{"formula": "TaPb2BiO6", "sg": "I4/m, No. 87", "xc": "DFT-PBEsol", "lowest ω_opt(Γ) (< 0 if imaginary) [cm⁻¹]": -128.3}
{"formula": "Cu2ZnSiS2Se2", "sg": "P1", "xc": "PET-OMat-S (machine-learned potential)", "lowest ω_opt(Γ) (< 0 if imaginary) [cm⁻¹]": 63.61}
{"formula": "Pb3GeSe4", "sg": "R-3m", "xc": "PET-OMAD-S (machine-learned potential)", "lowest ω_opt(Γ) (< 0 if imaginary) [cm⁻¹]": -27.04}
{"formula": "HgAuCsO2", "sg": "Cmme, No. 67", "xc": "DFT-PBEsol", "lowest ω_opt(Γ) (< 0 if imaginary) [cm⁻¹]": -27.50}
{"formula": "Hg3Cd2Te5", "sg": "R3m, No. 160", "xc": "PET-MAD-S 1.6+D3(BJ) (machine-learned potential)", "lowest ω_opt(Γ) (< 0 if imaginary) [cm⁻¹]": 10.62}
{"formula": "Ir3Zn2", "sg": "R-3m", "xc": "PET-OMat-S (machine-learned potential)", "lowest ω_opt(Γ) (< 0 if imaginary) [cm⁻¹]": 42.95}
{"formula": "GaZnRhIr", "sg": "F-43m, No. 216", "xc": "PET-OMat-S (machine-learned potential)", "lowest ω_opt(Γ) (< 0 if imaginary) [cm⁻¹]": 150.1}
{"formula": "Al2MoNb3B2", "sg": "P3m1, No. 156", "xc": "PET-OMat-S (machine-learned potential)", "lowest ω_opt(Γ) (< 0 if imaginary) [cm⁻¹]": 81.33}
{"formula": "Nb4ZrC3", "sg": "P63/mmc", "xc": "MACE-MPA-0 (machine-learned potential)", "lowest ω_opt(Γ) (< 0 if imaginary) [cm⁻¹]": 19.36}
{"formula": "NaH", "sg": "P63mc, No. 186", "case": "lattice fixed to that of AgH", "xc": "DFT-PBEsol", "lowest ω_opt(Γ) (< 0 if imaginary) [cm⁻¹]": -63.14}
{"formula": "C20H10N2", "sg": "P-1, No. 2", "case": "P = 6 GPa", "xc": "r²SCAN+D3(BJ)", "lowest ω_opt(Γ) (< 0 if imaginary) [cm⁻¹]": 67.00}
{"formula": "Au3Li2Gd", "sg": "P4/mmm, No. 123", "xc": "DFT-PBEsol", "lowest ω_opt(Γ) (< 0 if imaginary) [cm⁻¹]": 49.39}